DFT results

- Li₃SbO₄ (100) [No. 139], d_slab = 8.3 Å: DFT-PBEsol IP 6.01 eV
- wurtzite GaAs [P63mc], (11-20) surface, 12.2 Å film: RPBE IP 4.83 eV [expt.: GaAs (phase not stated): ionisation energy 5.47 eV (photothreshold)]
- SrPb2Sn3O6, sheet: BLYP (remark: doubtful) IP 2.48 eV
- Sn₃Se₂S₄ [No. 2], two-dimensional (2D) nanosheet, N = 2 layers: DFT (LDA) IP 6.59 eV
- δ-GaSe [No. 186], two-dimensional (2D) nanosheet, N = 2 layers: PBE0@PBE IP 6.22 eV [expt.: GaSe (phase not stated): ionisation energy 5.4 eV]
- ordered InSe₀.₅S₀.₅ (100) [No. 31], d_slab = 4.1 Å: BLYP+D3 IP 5.19 eV
- hafnon (HfSiO₄), (110) surface, d_slab = 9.4 Å: DFT-r2SCAN IP 8.26 eV
- Zn5S3SeTe [Imm2], (100) surface, 8.0 Å film: PBEsol+D3(BJ) IP 5.13 eV